Computed values

Formula	Space group	System	Functional	Remark	Calculated band gap [eV]
CrPd3Pt	Cm	-	PBEsol+DMFT	-	0.00
Ti8Zn	I4/mmm	(001) surface, 5.9 Å film	DFT (r2SCAN)	-	0.00
Zr2WVC4	-	(11-20) film, about 8 Å thick, with Hf for the outermost Zr	DFT (r2SCAN)	-	0.00
Ag8 Rh1	#139	-	DFT-PBEsol	-	0.00
ordered ZnSe0.2Te0.8	#82	-	DFT (r2SCAN)	-	1.75
B4 Hf1 Ta1(11-20) surface	#191	7.8 Å thick film	HSE12s+SOC	-	0.00
Au4 In2 Sb1 Sn1	#25	-	hybrid DFT (HSE06)	-	0.00
EuTiO3Cl	C2/m	(100) surface, 9.3 Å film	hybrid DFT (HSE06)	doubtful	2.84
Ga1 Ti1 Zn1(11-20) surface	#194	4.2 Å thick film	PBEsol+DMFT	-	0.00
Co1 Ge1 Pt1	-	(010) slab, with a thickness of about 9 Å, orientation given in the ordered crystal's own axes	hybrid DFT (HSE06)	-	0.00
Ni1 Si2 Zr1	#63	-	DFT (LDA)	-	0.00
CaMgY2	P4/mmm	(110) surface, 5.3 Å film	HSE12s	-	0.00